Hf2CN (Pmma); r²SCAN; electrical resistivity at 300 K 39.4 uOhm cm
K2AgSbO4 (I-4), (001) in-plane biaxial strain of +2%, no out-of-plane cell relaxation; DD-r2SCANH; computed direct gap Eg,dir 3.974 eV